Simulation summary

Compound	Symmetry	Case	Method	Remark	Result
MgMnSn	P4/nmm	As substituting for Sn, 1 in 8	r²SCAN	-	near-Fermi-level density of states (DOS, window half-width ≈ 0.4 eV) 0.428 states/eV per atom; spin polarization P close to the Fermi level -32.25 %; total magnetic moment per cell 30.99 Bohr magnetons; largest single-site spin moment (m$_{max}$) 4.043 Bohr magnetons
monoclinic Al$_5$In$_3$P$_6$Sb$_2$	No. 8	neutral Al-site vacancy (site 5 of 5), simulation box of 48 atoms	GGA-PBEsol	-	near-Fermi-level density of states (DOS, window half-width ≈ 0.4 eV) 0.193 states/eV per atom
tetragonal NpOS	No. 129	-	PBEsol+SOC	doubtful	near-Fermi-level density of states (DOS, window half-width ≈ 0.4 eV) 1.494 states/eV per atom
tetragonal Ir$_3$RuY$_2$Si$_4$	No. 115	-	GGA-PBEsol	-	near-Fermi-level density of states (DOS, window half-width ≈ 0.4 eV) 0.501 states/eV per atom
orthorhombic Au$_2$AgGe	No. 63	-	GGA-PBEsol	-	near-Fermi-level density of states (DOS, window half-width ≈ 0.4 eV) 0.314 states/eV per atom; excess enthalpy over a mechanical mixture of P63/mmc Ag$_3$Ge and P63/mmc Au$_3$Ge -30.68 meV per atom
tetragonal Al$_6$Ag	No. 139	neutral Al-site vacancy (site 1 of 3), simulation box of 35 atoms	DFT-LDA	doubtful	near-Fermi-level density of states (DOS, window half-width ≈ 0.4 eV) 0.318 states/eV per atom
tetragonal GaInSc$_6$	No. 123	Ta-on-Sc substitution (next to 4 In and 8 Sc), substituted fraction x = 1/24	HISS	-	near-Fermi-level density of states (DOS, window half-width ≈ 0.4 eV) 1.008 states/eV per atom
tetragonal InIr$_2$Ti	No. 123	neutral Ti antisite on the Ir site, simulation box of 32 atoms	HSE	-	near-Fermi-level density of states (DOS, window half-width ≈ 0.4 eV) 0.333 states/eV per atom
orthorhombic Co$_2$Y$_2$Mg$_3$	No. 65	-	r²SCAN+rVV10	-	near-Fermi-level density of states (DOS, window half-width ≈ 0.4 eV) 0.766 states/eV per atom
monoclinic Zn$_8$RhSc$_3$	No. 8	neutral Sc-site vacancy (next to 1 Rh, 3 Sc and 12 Zn), simulation box of 36 atoms	HSE	-	near-Fermi-level density of states (DOS, window half-width ≈ 0.4 eV) 0.345 states/eV per atom
rhombohedral ZnPt$_2$IrSc$_4$	No. 166	neutral Sc antisite on the Pt site, simulation box of 32 atoms	HSE	-	near-Fermi-level density of states (DOS, window half-width ≈ 0.4 eV) 0.422 states/eV per atom
trigonal Ti$_2$S$_3$	No. 163	neutral S-site vacancy, simulation box of 40 atoms	HSEsol	-	near-Fermi-level density of states (DOS, window half-width ≈ 0.4 eV) 0.398 states/eV per atom
trigonal SnTi$_2$TaSe$_8$	No. 156	neutral Se-site vacancy (site 2 of 8), simulation box of 36 atoms	r²SCAN+D3(BJ)	-	near-Fermi-level density of states (DOS, window half-width ≈ 0.4 eV) 0.353 states/eV per atom
TiMoCN	P3	neutral N vacancy, 36-atom cell	optPBE-vdW	-	near-Fermi-level density of states (DOS, window half-width ≈ 0.4 eV) 0.428 states/eV per atom
monoclinic Pt$_5$FePd	No. 8	-	r²SCAN	-	near-Fermi-level density of states (DOS, window half-width ≈ 0.4 eV) 0.944 states/eV per atom; spin polarization P close to the Fermi level -18.23 %; largest single-site spin moment (m$_{max}$) 3.385 Bohr magnetons
orthorhombic AlCuAu	No. 40	neutral Cu-site vacancy, simulation box of 36 atoms	HISS	-	near-Fermi-level density of states (DOS, window half-width ≈ 0.4 eV) 0.209 states/eV per atom
cubic AlPdIrZr	No. 216	neutral Zr antisite on the Pd site, simulation box of 32 atoms	GGA-PBEsol	-	near-Fermi-level density of states (DOS, window half-width ≈ 0.4 eV) 0.604 states/eV per atom
orthorhombic GaTi$_3$C	No. 65	neutral Ga self-interstitial, simulation box of 30 atoms	r²SCAN	doubtful: the average over energy may be far from the value at the Fermi level itself, and can even change the other way	near-Fermi-level density of states (DOS, window half-width ≈ 0.4 eV) 0.605 states/eV per atom
cubic Zn$_3$Hf$_3$N	No. 227	Sb-on-Hf substitution, substituted fraction x = 1/12	HISS	-	near-Fermi-level density of states (DOS, window half-width ≈ 0.4 eV) 0.382 states/eV per atom
rhombohedral ZnPd$_4$YMg$_2$	No. 166	-	AM05	-	near-Fermi-level density of states (DOS, window half-width ≈ 0.4 eV) 0.423 states/eV per atom
beta-MoGe2	I4/mmm	Ta substituting for Ge, 1 in 18	mBEEF	-	near-Fermi-level density of states (DOS, window half-width ≈ 0.4 eV) 0.263 states/eV per atom
Ni5Sn7	I4mm	Bi substituting for Sn (site 3 of 3), 1 in 21	HSE03	-	near-Fermi-level density of states (DOS, window half-width ≈ 0.4 eV) 0.354 states/eV per atom
triclinic Hf$_5$C$_3$Sn$_2$	No. 2	neutral Sn antisite on the Hf site (site 2 of 3), simulation box of 30 atoms	r²SCAN+D3(BJ)+SOC	-	near-Fermi-level density of states (DOS, window half-width ≈ 0.4 eV) 0.293 states/eV per atom
tetragonal PdCo$_4$Ti$_5$	No. 123	Zn-on-Co substitution (13-fold site), substituted fraction x = 1/16	GGA-PBEsol	-	near-Fermi-level density of states (DOS, window half-width ≈ 0.4 eV) 1.121 states/eV per atom; spin polarization P close to the Fermi level 12.68 %; largest single-site spin moment (m$_{max}$) 0.903 Bohr magnetons
SrCa3Pt	Pm-3m	-	GAM	-	near-Fermi-level density of states (DOS, window half-width ≈ 0.4 eV) 0.665 states/eV per atom
tetragonal ZnZr$_2$ScN	No. 123	neutral O interstitial, simulation box of 30 atoms	DFT-LDA	-	near-Fermi-level density of states (DOS, window half-width ≈ 0.4 eV) 0.547 states/eV per atom
tetragonal SnAg$_2$La$_5$	No. 140	neutral Sn-site vacancy, simulation box of 32 atoms	GGA-PBEsol	-	near-Fermi-level density of states (DOS, window half-width ≈ 0.4 eV) 1.280 states/eV per atom
triclinic PdNi$_5$Co$_6$Fe$_4$	No. 1	-	GGA-PBEsol	-	near-Fermi-level density of states (DOS, window half-width ≈ 0.4 eV) 1.166 states/eV per atom; spin polarization P close to the Fermi level -48.90 %; largest single-site spin moment (m$_{max}$) 2.505 Bohr magnetons
cubic Zr$_7$Te	No. 225	Br-on-Te substitution, substituted fraction x = 1/4	r²SCAN-L	-	near-Fermi-level density of states (DOS, window half-width ≈ 0.4 eV) 1.233 states/eV per atom
trigonal Al$_3$NiPtCoZr$_3$	No. 143	neutral O interstitial, simulation box of 27 atoms	TM	-	near-Fermi-level density of states (DOS, window half-width ≈ 0.4 eV) 0.512 states/eV per atom
cubic Ni$_3$MnS$_4$	No. 215	-	DFT-LDA	-	near-Fermi-level density of states (DOS, window half-width ≈ 0.4 eV) 0.581 states/eV per atom
rocksalt ScS	No. 225	Mg-on-Sc substitution, substituted fraction x = 1/16	GGA-PBEsol	-	near-Fermi-level density of states (DOS, window half-width ≈ 0.4 eV) 0.476 states/eV per atom